Calculated properties

Within PBE, Li2PtGa in F-43m is found to have a density of states within about 0.2 eV of the Fermi level of 0.346 states/eV per atom and a mean Fermi velocity of 8.503 10⁵ m/s.
rock-salt TiC in Fm-3m was studied in MS2, where its density of states within about 0.2 eV of the Fermi level equals 0.130 states/eV per atom.
Within AM05, PtPdGe2 in Pmn21 is found to have a density of states within about 0.2 eV of the Fermi level of 0.279 states/eV per atom.
IrRu3 in Cmmm (P = 4 GPa) was studied in r2SCAN, where its density of states within about 0.2 eV of the Fermi level equals 0.936 states/eV per atom, its mean Fermi velocity equals 6.449 10⁵ m/s, its spin polarisation near the Fermi level equals -10.78 % and its largest spin moment on one atom equals 0.930 μB.
Within LDA, B20 MnSi in P213 is found to have a density of states within about 0.2 eV of the Fermi level of 0.987 states/eV per atom, a spin polarisation near the Fermi level of -4.84 % and a largest spin moment on one atom of 0.522 μB. Experiment gives it an ordered moment of 0.4 μB (B20, for Mn, approximate, low-temperature helical phase).
AgIn3 in P4/mmm was studied in r2SCAN (remark: doubtful), where its density of states within about 0.2 eV of the Fermi level equals 0.333 states/eV per atom.
Within PBE, Ba2BiPbN6 in C2/m (on the lattice of Ba2BiPbO6) is found to have a density of states within about 0.2 eV of the Fermi level of 1.198 states/eV per atom.
FeBiO3 in R3c was studied in PW91 (remark: not the ground state), where its density of states within about 0.2 eV of the Fermi level equals 0.605 states/eV per atom, its spin polarisation near the Fermi level equals -64.52 % and its largest spin moment on one atom equals 2.764 μB. Experimentally, FeBiO3 (R3c) has an ordered moment of 3.8 μB (for Fe, approximate).
Ca3TiCAs2 in P-6m2 was studied in optB88-vdW (remark: not the ground state), where its density of states within about 0.2 eV of the Fermi level equals 0.587 states/eV per atom, its spin polarisation near the Fermi level equals 8.56 % and its largest spin moment on one atom equals 0.698 μB.
BiTaO2Se2 in Cmmm was studied in optB88-vdW, where its density of states within about 0.2 eV of the Fermi level equals 0.390 states/eV per atom.
Within SCAN, ruthenium arsenide (RuAs) in Pnma (under uniaxial strain of -2% in the [001] direction) is found to have a density of states within about 0.2 eV of the Fermi level of 0.739 states/eV per atom.
Within PBEsol, ordered Hf0.5Ti0.5WMo in Imm2 is found to have a density of states within about 0.2 eV of the Fermi level of 0.492 states/eV per atom.
MnLaYO4 in I4mm was studied in PBE, where its density of states within about 0.2 eV of the Fermi level equals 0.359 states/eV per atom, its spin polarisation near the Fermi level equals -63.50 % and its largest spin moment on one atom equals 3.232 μB.
Within r2SCAN, Ni2ZnGe in Fm-3m (at 3 GPa) is found to have a density of states within about 0.2 eV of the Fermi level of 0.432 states/eV per atom and a mean Fermi velocity of 6.980 10⁵ m/s.
TiCrCo4 in F-43m (under biaxial strain of -1.5% in the (001) plane) was studied in PBE, where its density of states within about 0.2 eV of the Fermi level equals 1.436 states/eV per atom, its spin polarisation near the Fermi level equals -12.10 %, its largest spin moment on one atom equals 2.331 μB, its energy relative to the unstrained cell equals 4.721 meV/atom and its mean in-plane stress, positive in tension equals -4.068 GPa.
Within PBE, Mo4CoPtNi2 in P4/mmm (in the unit cell of Fe4CoPtNi2) is found to have a density of states within about 0.2 eV of the Fermi level of 0.816 states/eV per atom.